Computed values

When hawleyite (cadmium sulfide) is calculated with GW (G0W0@PBE), the theoretical band gap is 2.00 eV. When CdS (F-43m) is measured, the band gap is 2.42 eV (sphalerite, 298 K).
We ran revPBE on PbGe7 (P3m1) and found that its theoretical band gap is 0.00 eV.
We ran HSE06 on trigonal lithium niobate (+0.75% (0001) biaxial strain) and found that its theoretical band gap is 4.86 eV. Experimentally, unstrained LiNbO3 (trigonal, R3c) has a band gap of 4.2 eV (single crystal).
When In8P3As5 (Amm2) (Amm2 ordered phase, 42% dissimilar pairs) is calculated with HSE06, the theoretical band gap is 0.72 eV.
When MgHgS2 (R3m) (-3% biaxial strain in the (0001) plane) is calculated with HSE06@PBE, the theoretical band gap is 1.71 eV.
We ran HSE06@PBE on LiAlSn2P4 (I-4) (3 GPa) and found that its theoretical band gap is 2.00 eV.
When LaLuSc2O6 (I-42m) is calculated with LDA, the theoretical band gap is 3.36 eV.
We ran HSE06 on Sr2HgH6 (I4/mmm) (using the Ba2HgH6 cell parameters) and found that its theoretical band gap is 0.81 eV.
We ran r2SCAN+rVV10 on W3Mo2CrN6 (C2/m) (+2.4% (001) biaxial strain) and found that its theoretical band gap is 0.00 eV.
When Si3N4 (silicon nitride) (P6_3/m) (P = 20 GPa, starting from P63) is calculated with PBE, the theoretical band gap is 4.52 eV. As measured, Si3N4 (amorphous) at ambient pressure has a band gap of 5.0 eV (stoichiometric).
When PbSeO3 (lead selenite) (P2_1/m) (-0.8% (001) biaxial strain) is calculated with HSE06@PBE, the theoretical band gap is 3.92 eV. In experiments on unstrained PbSeO3 (P21/m), the band gap is 3.17 eV.
We ran HSE06@PBE on KSbSe2 (P2/c) (+3% [001] uniaxial strain) and found that its theoretical band gap is 1.83 eV.